Computed values

## Si(111) with one H on each top Si atom, etch step (*Si)SiI3 + I(g) → *Si• + SiI4(g) (I• breaking the last Si-Si back bond; once the site has reacted with 2 HI), lateral cell area of 1.15 nm²
RPBE//r2SCAN+rVV10 results
remark: r2SCAN+rVV10 missed its lab check on barriers; its electronic state is in doubt; other bonds change too; semilocal DFT tends to lower or remove radicals' barriers; the path was followed in a higher electronic state
activation barrier relative to the adsorbed state: 0.98 eV
reverse barrier from the adsorbed products: 3.01 eV

## amorphous Si3N4 with 4.3 NH2 and 4.3 NH per nm², etch step (*N)2(*NH)Si(NH2) + HF(g) + H2O(g) → (*N)2(*NH)SiF + H2O(g) + NH3(g) (HF replacing NH2, with H2O as the proton's relay), at the Si that starts bonded to N at 1.71, N at 1.71, N at 1.81 and N at 1.85 Å, whose 1.71 Å bond breaks, 1.16 nm² cell
rev-vdW-DF2//r2SCAN+rVV10 results
remark: r2SCAN+rVV10 missed its lab check on barriers; a higher saddle may lie on the way; its edge-sharing tetrahedra may be unusually reactive; one patch of a glass that a learned potential made; one site of one small amorphous model; the saddle covers only part of the step; the surface is metastable, as it has a lower form
activation barrier relative to the adsorbed reactants: 1.11 eV
ΔE‡ measured from the separated reactants: -0.57 eV
reverse barrier from the adsorbed products: 1.31 eV

## α-cristobalite SiO₂(101) with 4.9 Si-H per nm², etch step (*O)3SiH + H2O(g) → (*O)2SiH(OH) + *OH (H2O breaking the Si-O back bond), periodic slab with a lateral area of 1.63 nm²
HSE06-D3(BJ)//r2SCAN+rVV10 with a ωB97M-V cluster correction results
remark: r2SCAN+rVV10 missed its lab check on barriers
activation barrier relative to the adsorbed reactants: 1.55 eV
ΔE‡ measured from the separated reactants: 1.33 eV
activation energy of the reverse reaction: 0.82 eV
overall reaction barrier, taken as the greatest climb from any state to one after it: 1.55 eV

## germanium (100)-(2×1) surface, dimer dangling bonds each saturated by one H, reaction Ge-H* + Ta(NMe2)5 → Ge-NMe2* + TaH(NMe2)4 (ligand's swap with surface hydrogen), 1.28 nm² slab cell
rev-vdW-DF2//r2SCAN+rVV10 results
remark: not checked against measurements; the saddle covers only part of the step
activation barrier relative to the adsorbed state: 1.18 eV
apparent barrier referenced to separated reactants: 0.45 eV
reverse barrier from the adsorbed products: 0.63 eV
ΔE‡_overall, largest rise from any state to a subsequent one, desorption step included: 1.18 eV

## Si₀.₅Ge₀.₅(100)(2×1) with two Cl per dimer (one on each atom), etch step (*Ge)GeCl3 + H(g) → *Ge• + GeHCl3(g) (H• breaking the last Ge-Ge back bond; once the site has reacted with 2 Cl2), at a site with one Ge that starts bonded to Cl at 2.17, Cl at 2.17, Cl at 2.19 and Ge at 2.57 Å, whose 2.57 Å bond breaks, 1.22 nm² cell
rev-vdW-DF2//r2SCAN+rVV10 results
remark: r2SCAN+rVV10 missed its lab check on barriers; a lower path may exist; includes the strain of a crowded layer; one random arrangement of the alloy; semilocal DFT tends to lower or remove radicals' barriers
activation barrier relative to the adsorbed reactants: 0.17 eV
ΔE‡ measured from the separated reactants: 0.11 eV
ΔE_overall (maximum of later-state minus earlier-state energy, incl. desorption): 0.35 eV